Computed values

1. LiGa2BrCl6 (space group P1, No. 1): r²SCAN+rVV10 net magnetization 0.00 μB per atom